First-principles data

PBEsol gives Sr2InO3F (space group P4/nmm) a formation energy per atom of -2.59 eV per atom.

HSE06 gives PtPd2Si2 (space group P4/mbm) (remark: doubtful: it includes the strain energy of another functional's geometry) a formation energy per atom of -0.68 eV per atom.

MACE-MPA-0 (machine-learned potential) predicts that Pb5Si3 (space group No. 6) has a formation energy per atom of 0.42 eV per atom.

optB86b-vdW gives AlB3Sb2As2 (space group No. 8) (remark: doubtful: it includes the strain energy of another functional's geometry) a formation energy per atom of 0.28 eV per atom.

HSE06 gives Sc2Mn3Ir (space group R-3m) (remark: doubtful: it relaxed to a cell whose proportions differ from the given one's by over 8%) a formation energy per atom of -0.28 eV per atom.

PET-MAD-S 1.6 (machine-learned potential) gives CaPb4S5 (space group No. 71) a formation energy per atom of -1.05 eV per atom.

PBEsol predicts that K4NiP2S8 (space group No. 2) has a formation energy per atom of -0.86 eV per atom.

LDA gives Ca2La4Co3Ni (space group No. 8) (remark: doubtful: it includes the strain energy of another functional's geometry) a formation energy per atom of -0.06 eV per atom.

r²SCAN gives half-Heusler HfRhSb a formation energy per atom of -1.06 eV per atom.

MACE-MPA-0 (machine-learned potential) predicts that BaRh2As (space group No. 166) has a formation energy per atom of -0.54 eV per atom.

WC gives magnesium boronitride (space group No. 176) a formation energy per atom of -1.11 eV per atom.

PET-OMAD-S (machine-learned potential) predicts that RbNa2Sc3Te6 (space group Cm) has a formation energy per atom of -1.17 eV per atom.

r²SCAN gives In4NP2As (space group R3m) a formation energy per atom of -0.15 eV per atom.

r²SCAN predicts that B3 magnesium selenide has a formation energy per atom of -1.47 eV per atom. When MgSe (NaCl type (B1), Fm-3m) is measured, the formation enthalpy is -272 kJ/mol (298 K).

r²SCAN gives K4SeTe (space group No. 166) a formation energy per atom of -1.25 eV per atom.

LDA gives BaGa2Al4 (space group Cmmm) a formation energy per atom of -0.25 eV per atom.